First-principles data

PBEsol gives the (11-20) CoPd surface (P-6m2) (9.3 Å thick layer) a work function of 4.59 eV. PBEsol gives In2AlGaO6 (R3) a formation energy of -2.05 eV/atom. LDA gives the (100) orthorhombic zinc silicon nitride surface (Pna21) (5.2 Å thick layer) (remark: doubtful: it includes the strain energy of another functional's geometry) a surface energy of 2.25 J/m2. PBE gives the (11-20) ordered Mg0.5Zn0.5O surface (P3m1) (9.9 Å thick layer) an electron affinity of 3.72 eV. PBE predicts that the (0001) dhcp gold surface (4.8 Å thick layer) has a surface energy of 0.65 J/m2. In experiments on Au (fcc, Fm-3m), the mean surface energy is 1.4 J/m². PBE predicts that the (10-10) surface of TiO (P-62m) (7.3 Å film) has a work function of 3.52 eV. Experiment gives TiO (phase not stated) a work function of 4.7 eV (photoemission spectroscopy). revPBE predicts that Nb2WMo2 (C2/m) has a density of states within about 0.2 eV of the Fermi level of 0.533 states/eV per atom. r2SCAN gives a neutral Sn vacancy in SnGe4Si (C2) (24-atom cell, from the pure elements) (remark: doubtful: it includes the strain energy of another functional's geometry) a formation energy of 2.69 eV. LDA predicts that the (010) surface of IrPtSi2 (P21/m) (7.1 Å film) (remark: doubtful: it includes the strain energy of another functional's geometry) has a surface energy of 2.44 J/m2. PET-OMAD-S+D3(BJ) (machine-learned potential) gives the (11-20) MgS2Se2Zn3 surface (P3m1) (6.0 Å thick layer) a surface energy of 0.68 J/m2. PBEsol gives GaAl5Sb6 (Pm) a mean distance from Sb to its 4 nearest neighbours of 2.667 Å. SevenNet-0 (machine-learned potential) predicts that C_N (site 4 of 6) in Al3GaN6Sc2 (Amm2) (substituted fraction x = 1/12) (remark: doubtful: it relaxed to a cell whose proportions differ from the given one's by over 8%) has a substitution energy of 2.88 eV. PBE gives V_N× (next to 1 Ge and 2 Si) in ordered Ge0.5Si2.5N4 (I-4) (28-site supercell) a mean outward shift of the defect site's first shell of neighbours of -0.085 Å and a largest shift of a host atom of 0.345 Å. PET-MAD-S 1.6 (machine-learned potential) gives a (001)-oriented surface of TiO2 (titanium dioxide) (Pnma) (9.0 Å thick layer) a surface energy of 0.84 J/m2. Measurements on TiO2 (rutile, P42/mnm) find a mean surface energy of 2.2 J/m² (surface enthalpy). PBEsol predicts that SnF2 (stannous fluoride) (Fm-3m) has a lattice constant a of 5.796 Å, a density of 5.345 g/cm³, a mean distance to the nearest neighbour of 2.510 Å and a shortest distance between two atoms of 2.510 Å. Experimentally, SnF2 (C2/c) has a density of 4.85 g/cm³ (293 K). HSE06@PBE gives a (11-20)-oriented surface of Na3YCl6 (sodium yttrium chloride) (R-3) (7.0 Å thick layer) a theoretical band gap of 6.12 eV. PBE gives the (001) B20 osmium monosilicide surface (4.8 Å thick layer) a surface energy of 2.42 J/m2. BKS (force field) predicts that the (110) surface of SiO2 (I-4) (12.5 Å film) (remark: doubtful) has a surface energy of 2.47 J/m2. In experiments on SiO2 (phase not stated), the mean surface energy is 0.307 J/m² (silica). r2SCAN+D3(BJ) gives Pd substituting for Au (next to 2 Ag and 10 Au) in AgAu7 (Fm-3m) (1 in 28) (remark: doubtful: it includes the strain energy of another functional's geometry) a substitution energy of -0.33 eV. PBEsol gives V_O× in rutile-type ruthenium dioxide (24-site supercell) a mean outward shift of the defect site's first shell of neighbours of -0.018 Å and a largest shift of a host atom of 0.039 Å. LDA gives V_Se× in Ga4S2SeTe (R3m) (32-site supercell) a theoretical gap between filled and empty levels of 0.000 eV. LDA predicts that a neutral Ge-on-As antisite in Ge3As4 (P-43m) (28-atom cell, Ge-rich) has a formation energy of 0.67 eV. PBEsol predicts that SSeW (P3m1) (remark: doubtful: it includes the strain energy of another functional's geometry) has a formation energy of -0.74 eV/atom. LDA predicts that P2Te3 (Pnma) has a theoretical smallest direct gap of 0.432 eV.